| Compound | Space group | System | Theory | Remark | Result |
|---|---|---|---|---|---|
| Pca2_1 HfO2 (100) slab in vacuum (6 cation layers) | - | polar axis [001], H2O-covered surfaces (2 H2O/25 Å² each) | one-shot HSE06 on r2SCAN+rVV10 orbitals and geometries | this method missed its lab check; sensitive to the arrangement of H; the k-mesh can miss a band edge | bulk-referenced ionization potential (average of the two surfaces) 6.99 eV |
| an adatom of Bi on free-standing monolayer GaSe | - | - | r2SCAN+rVV10 | not checked against measurements | uncharged defect formation energy with solid bismuth as the reservoir 2.31 eV |
| β-silicon nitride | - | N-site H (HN), N 2c site on the threefold axis, +2 charge state | HSE06 | its small supercell probably lowers the symmetry; rough, as a distortion around the defect is nearly unstable | minimum principal value of the onsite force-constant tensor Φii of the hydrogen atom 2.9 eV/Å²; H self-force constant in the principal direction of intermediate stiffness 4.5 eV/Å²; on-site IFC of H (stiffest axis) 4.6 eV/Å² |
| a free-standing (010) film of 6 cation layers cut from non-polar orthorhombic (Pbcn) Hf0.5Zr0.5O2 | - | indexed on a 4.9 × 5.7 × 5.2 Å cell, Hf and Zr in alternate planes, with 2 H2O taken up on each face per 26 Å² cell | PBEsol on r2SCAN+rVV10 geometries | not checked against measurements | energy of the uncleaved crystal above the bulk monoclinic phase (space group P21/c) 146.2 meV per cation |
| gas-phase reaction GaEt → Ga + Et | - | - | ωB97M(2)//PBE0-D3(BJ) | not checked against measurements | BDE_298 239.2 kJ mol⁻¹ |
| dimerized Si(100) (2×1) fully covered by OH/H pairs, one per dimer, with the OH groups in line along one side of the row | - | Ga atom (bonded to 3 C, and to O of the surface) of intact adsorbed GaMe3, surface concentration Γ = 0.85 nm⁻² | PBEsol ΔSCF on r2SCAN+rVV10 geometries | not checked against measurements | Ga 2p3/2 core-level shift with respect to Ga bound to 3 C in gaseous Ga(CH3)3 -2.32 eV |
| rearranged OH-terminated amorphous InGaZnO4 with 0.9 OH/nm² replaced by Br | - | reaction OH(surface) + HBr(g) → Br(surface) + H2O(g), 1.16 nm² surface cell | (RPA+rSE)@PBEsol//r2SCAN+rVV10 | not checked against measurements; one patch of a glass that a learned potential made | mean reaction energy between zero coverage and this coverage -0.93 eV |
| alpha-alumina | R-3c | native Al interstitial (Al_i), charge 0, spin 1/2, about C3 symmetry, nucleus: O with 4 Al at 1.81 to 2.02 Å, 1.81 Å from the atom with the most spin, mean of 3 alike | r2SCAN on HSE06 geometries | the state is in doubt; the sign means little, as η is near 1 | electric quadrupole interaction constant eQV_zz/h of O-17 -1.60 MHz |
| cubic zirconium nitride | Fm-3m | vacancy-assisted Ni migration, occupying the N lattice site, associated with a missing N atom | r²SCAN | not checked against measurements | solute–vacancy binding energy (positive = attractive) 0.06 eV |
| methylated amorphous SiO2 with 2.8 × 10¹⁴ Si-CH3/cm² and 1.4 × 10¹⁴ OH/cm² (SiOCH model) | - | reaction O-H* + Ir(acac)3 → O-Ir(acac)2* + Hacac (Ir(acac)3 = tris(acetylacetonato)iridium) at a full inhibitor layer of (dimethylamino)trimethylsilane (bound by SiMe3(NMe2) + H* → SiC3H9* + C2H7N; 0.7 per nm²), cell footprint 1.45 nm², gas pressure set to 10 Pa | transition-state theory on ωB97M-V//r2SCAN+rVV10 | not checked against measurements; crowded by its periodic images; one patch of a glass that a learned potential made; the slab may have a lower form; with estimated vibrations | Arrhenius activation energy Ea with the adsorbed state as initial state, T = 250 °C 2.45 eV; log k (base 10, k in s⁻¹) for the surface reaction from the adsorbed state at 250 °C -13.1; log10(r_fwd / s⁻¹) per site at 250 °C, reverse reaction neglected -17.9 |
| dissociation of SiBrI* into SiI* and Br* on Si-terminated hexagonal MoSi2(10-11) | - | - | harmonic transition-state theory on rev-vdW-DF2 | this method missed its lab check on barriers; the surface itself rearranges | log₁₀ of the forward rate constant kf (s⁻¹) at 200 °C 10.5; log₁₀ of the forward rate constant kf (s⁻¹) at 300 °C 10.8; log₁₀ of the forward rate constant kf (s⁻¹) at 400 °C 11.0; log10(k_rev/s⁻¹) at 300 °C, per site at unit coverages 6.6 |
| In-Ga-Zn oxide (amorphous, 3:2:1 metal atomic ratio) | - | In atom (with a share of the trapped electrons; neighbours O at 2.04, 2.18, 2.19 and 2.50 Å; nearest metal Ga at 2.94 Å; 4.62 Å from the defect) at an O vacancy holding one H (charge -1; as H on metal; the missing O was bonded to 2 In and 2 Ga; nearest metals In at 2.0 Å, In at 2.3 Å, Ga at 2.3 Å, Ga at 2.3 Å and In at 2.9 Å) | r²SCAN | not checked against measurements; a learned potential made the glass; it may ionize in a larger cell; metals trap two of the electrons, and in HSE06 such forms are almost never as stable as charge +1; without the cell's charged background, about 0.2 eV higher per unit of positive charge; with the core hole its sign may differ | initial-state contribution to the In 1s binding energy shift from the average over In atoms in the defect-free film -0.10 eV; In 1s binding energy shift in the initial-state approximation, relative to the same atom without the defect -0.24 eV |
| reaction Ti(CH3C(CH3)O)* → Ti* + CH3C(CH3)O* on Si-terminated C49-TiSi2(021) (axes a < c < b) | - | - | rev-vdW-DF2 | this method puts whole depositions too far uphill; the surface itself rearranges | ΔE_rxn (species adsorbed separately) 0.70 eV |
| AlN(10-10), with one NH2 on each top Al and one H on each top N, after adsorbing 2.2 HF per nm² | - | reaction HF(g) → HF(surface, split or whole), 0.93 nm² surface cell | HSE06//r2SCAN+rVV10 | not checked against measurements | mean reaction energy between zero coverage and this coverage -1.67 eV; coverage-averaged reaction energy, 1.1 nm⁻² → this coverage -1.68 eV |
| reaction [Co(H2O)6]²⁺ ⇌ [Co(OH)(H2O)5]⁺ + H⁺ in aqueous solution | - | - | ωB97M-V/SMD//B3LYP-D4 with no outer waters and a literature proton hydration energy | this method missed its lab check; the method's mean absolute error on like measurements is 4.1 log units | pKa (25 °C) 8.1; ΔG°_rxn(25 °C) 46.3 kJ mol⁻¹ |
| clean (0001) facet of Ru | - | reaction Hf(NMe2)4 → C8H23HfN4* + H* (by C-H scission; Hf(NMe2)4 = tetrakis(dimethylamido)hafnium) at a full inhibitor layer of acetic acid (bound by AcOH → C2H3O2* + ½ H2; 7.6 per nm²), 1.57 nm² supercell | optB88-vdW//r2SCAN+rVV10 | not checked against measurements; a higher saddle may lie on the way; the inhibitors move aside, over an unknown barrier | saddle-point energy relative to the isolated reactants 2.21 eV; Ea from the adsorbed state 2.98 eV; inhibitor-induced shift in transition-state energy (inhibited minus uninhibited surface, each at its best site) 4.93 eV |
| In-Ga-Zn oxide (amorphous, 1:1:2 metal atomic ratio) | - | Zn atom (bonded to 4 O; 3.99 Å from the defect) at an O vacancy (charge 0; the missing O was bonded to 1 In, 1 Ga and 2 Zn; nearest metals Zn at 1.6 Å, Zn at 1.7 Å, In at 2.1 Å, Ga at 2.9 Å and Ga at 3.7 Å) | HSE06 on r2SCAN geometries | such values missed their lab check; a learned potential made the glass; includes a lasting rearrangement of the glass | C_Q(⁶⁷Zn) -34.4 MHz |
| clean (110) facet of Mo | - | MoO2Cl2 adsorbed on a full inhibitor layer of 3-hexyne (bound by hexyne → C6H9* + ½ H2; 3.3 per nm²), 1.54 nm² supercell | optB88-vdW//r2SCAN+rVV10 | not checked against measurements; the adsorbed precursor is ionized, so this holds only at about one per cell | molecular adsorption energy, E(surface + molecule) − E(surface) − E(molecule) -0.74 eV |
| an isolated pair of neutral Mg and Te atoms | - | lowest electronic state found, head-on collision, by centre-of-mass energy | scalar-relativistic CCSD(T) | not checked against measurements; the basis may hold a barely bound electron too tightly | minimum approach distance at an energy of 3000 eV 0.3572 Å |
| In-Ga-Zn oxide (amorphous, 2:1:1 metal atomic ratio) | - | O atom (bonded to 3 In at 2.09 to 2.14 Å), undefected host, quenched structure no. 3 | LAK on r2SCAN geometries | such values missed their lab check; a learned potential made the glass | NQCC C_Q for ¹⁷O 3.39 MHz |
| In-Ga-Zn oxide (amorphous, 4:1:1 metal atomic ratio) | - | O atom (bonded to 1 In, 1 Ga and 2 Zn; 3.20 Å from the defect) at an O vacancy holding one H (charge +1; as H on metal; the missing O was bonded to 3 In and 1 Zn; nearest metals In at 2.0 Å, In at 2.2 Å, Zn at 2.3 Å, In at 2.4 Å and Zn at 3.2 Å) | HSE06 on r2SCAN geometries | such values missed their lab check; a learned potential made the glass | NQCC C_Q for ¹⁷O 2.23 MHz |
| splitting of chemisorbed CH3C(CH2)NCH into adsorbed CH2C(CH2)NCH and a hydrogen adatom on Si-terminated CoSi2(111) | - | - | harmonic transition-state theory on rev-vdW-DF2 | this method missed its lab check on barriers | log₁₀ of the forward rate constant kf (s⁻¹) at 200 °C 2.8; log₁₀ of the forward rate constant kf (s⁻¹) at 300 °C 4.4; log₁₀ of the forward rate constant kf (s⁻¹) at 400 °C 5.5; log10(k_rev/s⁻¹) at 300 °C, per site at unit coverages 5.6 |
| pair of neutral Tc and Cd atoms in vacuum | - | lowest electronic state found, unrestricted calculation | scalar-relativistic MP2 | unlike r2SCAN's | number of unpaired electrons (nα − nβ) at r = 1.3 Å 1; number of unpaired electrons (nα − nβ) at r = 1.6 Å 1; number of unpaired electrons (nα − nβ) at r = 2 Å 5 |
| N_O defect in a-In-Ga-O (In/Ga = 1/1) | - | charge -1, as a nitride ion, with N bonded to Ga at 1.88 Å, Ga at 1.91 Å, In at 2.09 Å, Ga at 2.28 Å | r²SCAN | a learned potential made the glass | highest harmonic vibrational frequency of the defect atoms (host fixed) 695 cm-1; Bader partial charge on that nitrogen -1.60 e |
| clean (0001) facet of Co | - | tetrakis(dimethylamido)hafnium adsorbed on a full inhibitor layer of butanethiol (bound by BuSH → C4H9S* + ½ H2; 6.1 per nm²), less one molecule per cell,, 1.47 nm² supercell | transition-state theory on optB88-vdW//r2SCAN+rVV10 | not checked against measurements; with estimated vibrations | log10 of the first-order rate constant for molecular desorption in s⁻¹ at 150 °C 10.9; log10 of the first-order rate constant for molecular desorption in s⁻¹ at 250 °C 12.4 |
| orthorhombic scandium monosilicide | Cmcm | Sc-on-Si antisite defect (ScSi) | PBEsol + defect scattering theory | not checked against measurements | isotropic average of the dilute-limit defect resistivity per at.% 76.7 μΩ cm per at.% |
| 2H-tungsten diselenide | P6_3/mmc | Se vacancy (VSe), 2H polytype, at the measured lattice, charge 0, atom: Se with 3 W at 2.49 Å, 3.5 Å from the defect | HSE06 ΔSCF on r2SCAN geometries | such values missed their lab check, which had only other elements | EB(Se 3d) − EB(Se 3d, perfect crystal) -0.09 eV |
| wurtzite AlN(0001) thin-film capacitor with its top and bottom Al(111) electrodes shorted together | - | single-domain film of 8 cation layers, sharp interfaces, fcc Al electrodes strained to the film lattice, layer 1 at the interface P points away from | r2SCAN+rVV10 | not checked against measurements; an electrode reconstructed | mean QTAIM charge of the cations in cation plane 7 2.40 e; mean QTAIM charge of the cations in cation plane 8 2.12 e |
| adsorbed SiN on Si-terminated Mo3Si(110) | - | - | rev-vdW-DF2 | - | net Bader charge of the adsorbate -1.26 e; ΔWF on adsorption, 1.35 nm² per adsorbate 0.03 eV; highest harmonic wavenumber of the adsorbate 850 cm-1 |
| exchange reaction Pt(CH2CHCH2)2(g) + Al(CH3)3(g) → Pt(CH2CHCH2)(CH3)(g) + Al(CH2CHCH2)(CH3)2(g) | - | - | r2SCAN-D4//ωB97X-D3(BJ) | not checked against measurements; the saddle lies below the separated products | enthalpic barrier at 298 K from infinitely separated reactants along the singlet reaction path 13.3 kJ mol⁻¹ |
| monoclinic ZrO2 | P21/c | Si on Zr's site next to a vacancy of O, in its lowest form at each charge | HSE06 | not checked against measurements | relaxation volume of the defect with charge 0 2.4 Å³; biaxial strain coefficient of the formation energy, (001) plane, tensile strain positive, charge state q = 0 29 meV/%; strain derivative of the defect formation energy under uniaxial tension along [100], charge state 0 11 meV/% |
| orthorhombic hafnium diphosphide | Pnma | relaxed using the r2SCAN functional, b the shortest axis and c the longest | HSE06 | - | ballistic-limit conductance per cross-sectional area, current crossing the (111) plane 0.117 ×10¹⁵ S/m² |